| Compound | Space group | Functional | Remark | Result |
|---|---|---|---|---|
| BaCuAl3 | I4mm | r²SCAN | metallic, and in good metals electrons carry most of the heat | electron thermal conductivity ke at room temperature (WF law) 32 W/(m·K); bulk modulus divided by modulus of rigidity 1.50; longitudinal acoustic velocity 5.08 km/s; transverse speed of sound 3.02 km/s; mean sound speed 3.34 km/s; Debye temperature TD 355 K; minimum lattice thermal conductivity 0.79 W/(m·K) |
| Sc3Zr3IrTe2 | P-62m | r²SCAN | metallic, and in good metals electrons carry most of the heat | Wiedemann-Franz electronic thermal conductivity κel at room temperature in PBEsol with spin-orbit coupling 8.1 W/(m·K); bulk modulus divided by modulus of rigidity 1.96; longitudinal acoustic velocity 4.79 km/s; transverse speed of sound 2.64 km/s; mean sound speed 2.94 km/s; Debye temperature TD 312 K; minimum lattice thermal conductivity 0.71 W/(m·K) |
| MgZn2-type ScTc2 | - | r²SCAN | metallic, and in good metals electrons carry most of the heat | electron thermal conductivity ke at room temperature (WF law) 8.1 W/(m·K); bulk modulus divided by modulus of rigidity 5.99; longitudinal acoustic velocity 5.56 km/s; transverse speed of sound 2.05 km/s; mean sound speed 2.33 km/s; Debye temperature TD 271 K; minimum lattice thermal conductivity 0.82 W/(m·K) |
| LuMn2Ge2 | I4/mmm | r²SCAN | metallic, and in good metals electrons carry most of the heat | electronic contribution to the thermal conductivity (WF law, PBEsol, 300 K) 8.1 W/(m·K); bulk modulus divided by modulus of rigidity 1.56; longitudinal acoustic velocity 4.29 km/s; transverse speed of sound 2.53 km/s; mean sound speed 2.80 km/s; Debye temperature TD 323 K; minimum lattice thermal conductivity 0.78 W/(m·K) |
| YSc2O4 | Cmcm | r²SCAN | metallic, and in good metals electrons carry most of the heat | electron thermal conductivity ke at room temperature (WF law) 13 W/(m·K); bulk modulus divided by modulus of rigidity 1.81; longitudinal acoustic velocity 8.10 km/s; transverse speed of sound 4.57 km/s; mean sound speed 5.08 km/s; Debye temperature TD 664 K; minimum lattice thermal conductivity 1.8 W/(m·K) |
| Y2Ir6B | Fm-3m | r²SCAN | metallic, and in good metals electrons carry most of the heat | electronic contribution to the thermal conductivity (WF law, PBEsol, 300 K) 90 W/(m·K); bulk modulus divided by modulus of rigidity 1.95; longitudinal acoustic velocity 4.99 km/s; transverse speed of sound 2.76 km/s; mean sound speed 3.07 km/s; Debye temperature TD 368 K; minimum lattice thermal conductivity 0.95 W/(m·K) |
| Rh2B | Pnma | r²SCAN | metallic, and in good metals electrons carry most of the heat | electron thermal conductivity ke at room temperature (WF law) 12 W/(m·K); bulk modulus divided by modulus of rigidity 4.00; longitudinal acoustic velocity 5.40 km/s; transverse speed of sound 2.34 km/s; mean sound speed 2.64 km/s; Debye temperature TD 349 K; minimum lattice thermal conductivity 1.1 W/(m·K) |
| BaZnGe3 | I4mm | r²SCAN | metallic, and in good metals electrons carry most of the heat | electron thermal conductivity ke at room temperature (WF law) 37 W/(m·K); bulk modulus divided by modulus of rigidity 2.05; longitudinal acoustic velocity 3.93 km/s; transverse speed of sound 2.13 km/s; mean sound speed 2.38 km/s; Debye temperature TD 251 K; minimum lattice thermal conductivity 0.57 W/(m·K) |
| TaNbSi2P2 | P4mm | r²SCAN | metallic, and in good metals electrons carry most of the heat | electron thermal conductivity ke at room temperature (WF law) 15 W/(m·K); bulk modulus divided by modulus of rigidity 1.71; longitudinal acoustic velocity 6.68 km/s; transverse speed of sound 3.83 km/s; mean sound speed 4.25 km/s; Debye temperature TD 512 K; minimum lattice thermal conductivity 1.3 W/(m·K) |
| SrNiCuZn | R3m | r²SCAN | metallic, and in good metals electrons carry most of the heat | electron thermal conductivity ke at room temperature (WF law) 62 W/(m·K); bulk modulus divided by modulus of rigidity 2.28; longitudinal acoustic velocity 4.17 km/s; transverse speed of sound 2.19 km/s; mean sound speed 2.45 km/s; Debye temperature TD 269 K; minimum lattice thermal conductivity 0.65 W/(m·K) |
| YB4 (yttrium tetraboride) | P4/mbm | r²SCAN | metallic, and in good metals electrons carry most of the heat | electron thermal conductivity ke at room temperature (WF law) 39 W/(m·K); bulk modulus divided by modulus of rigidity 1.23; longitudinal acoustic velocity 9.39 km/s; transverse speed of sound 5.86 km/s; mean sound speed 6.45 km/s; Debye temperature TD 888 K; minimum lattice thermal conductivity 2.5 W/(m·K) |
| TiRhGa | P63/mmc | r²SCAN | metallic, and in good metals electrons carry most of the heat | electron thermal conductivity ke at room temperature (WF law) 29 W/(m·K); bulk modulus divided by modulus of rigidity 3.00; longitudinal acoustic velocity 5.52 km/s; transverse speed of sound 2.65 km/s; mean sound speed 2.98 km/s; Debye temperature TD 363 K; minimum lattice thermal conductivity 1.0 W/(m·K) |
| ScNb2Si2 | P4/mbm | r²SCAN | metallic, and in good metals electrons carry most of the heat | electron thermal conductivity ke at room temperature (WF law) 40 W/(m·K); bulk modulus divided by modulus of rigidity 1.35; longitudinal acoustic velocity 7.52 km/s; transverse speed of sound 4.59 km/s; mean sound speed 5.07 km/s; Debye temperature TD 594 K; minimum lattice thermal conductivity 1.4 W/(m·K) |
| La2RhSi3 | P6/mmm | r²SCAN | metallic, and in good metals electrons carry most of the heat | electron thermal conductivity ke at room temperature (WF law) 17 W/(m·K); bulk modulus divided by modulus of rigidity 1.67; longitudinal acoustic velocity 5.51 km/s; transverse speed of sound 3.18 km/s; mean sound speed 3.53 km/s; Debye temperature TD 377 K; minimum lattice thermal conductivity 0.85 W/(m·K) |
| Ni3InSnSe2 | R-3m | r²SCAN | metallic, and in good metals electrons carry most of the heat | electron thermal conductivity ke at room temperature (WF law) 23 W/(m·K); bulk modulus divided by modulus of rigidity 2.17; longitudinal acoustic velocity 4.10 km/s; transverse speed of sound 2.19 km/s; mean sound speed 2.45 km/s; Debye temperature TD 283 K; minimum lattice thermal conductivity 0.71 W/(m·K) |
| LuPtIn | P-62m | r²SCAN | metallic, and in good metals electrons carry most of the heat | electron thermal conductivity ke at room temperature (WF law) 21 W/(m·K); bulk modulus divided by modulus of rigidity 2.94; longitudinal acoustic velocity 3.64 km/s; transverse speed of sound 1.76 km/s; mean sound speed 1.98 km/s; Debye temperature TD 214 K; minimum lattice thermal conductivity 0.53 W/(m·K) |